According to r2SCAN+U, LiMoO5P [P-1, no. 2] has a net spin moment of 0.00 Bohr magnetons per atom. At the r2SCAN meta-GGA level, Ba3NaO6Sb [R-3c, no. 167] shows a net spin moment of 0.00 Bohr magnetons per atom. At the r2SCAN meta-GGA level, CdF4Rb2 [I4/mmm, no. 139] shows a net spin moment of 0.00 Bohr magnetons per atom. At the r2SCANh level, tetragonal double perovskite barium yttrium tantalate shows a net spin moment of 0.00 Bohr magnetons per atom. At the r2SCANh level, InGa7O12 [P-1] shows a net spin moment of 0.00 Bohr magnetons per atom. According to HSE06 hybrid DFT, CdGaSbTe [Pmn21, no. 31] has a net spin moment of 0.00 Bohr magnetons per atom. At the r2SCAN meta-GGA level, Ni6Th5 [Cmmm, no. 65] shows a net spin moment of 0.00 Bohr magnetons per atom. At the r2SCAN meta-GGA level, alpha-lithium oxide shows a net spin moment of 0.00 Bohr magnetons per atom. According to r2SCAN meta-GGA, BaKP [F-43m, no. 216] has a net spin moment of 0.00 Bohr magnetons per atom. At the r2SCAN meta-GGA level, HgCd4S5 [R3m] shows a net spin moment of 0.00 Bohr magnetons per atom. At the r2SCAN meta-GGA level, C3Ca2O9Sr [P31c, no. 159] shows a net spin moment of 0.00 Bohr magnetons per atom. According to r2SCAN meta-GGA, Mg15Si [P-6m2, no. 187] has a net spin moment of 0.00 Bohr magnetons per atom. According to r2SCAN meta-GGA, C2In2Nb3Zr [P3m1, no. 156] has a net spin moment of 0.00 Bohr magnetons per atom. At the r2SCAN+rVV10 level, SrS2 (strontium disulfide) [I4/mcm, no. 140] shows a net spin moment of 0.00 Bohr magnetons per atom. At the r2SCAN meta-GGA level, Sc2CdN [P63/mmc] shows a net spin moment of 0.00 Bohr magnetons per atom. According to r2SCAN meta-GGA, CePd2Ge2 [I4/mmm] has a net spin moment of 0.00 Bohr magnetons per atom.